Computed values

| formula | space group | case | method | remark | ω_max(Γ) [1/cm] |
|---|---|---|---|---|---|
| Cr3 N8 Nb2 Ti3 | Pm | - | SevenNet-0 (machine-learned potential) | without LO-TO splitting | 629 |
| 4H-GeC | P6₃mc | biaxial ε∥ = +1%, (0001) plane | DFT-LDA | without LO-TO splitting | 787 |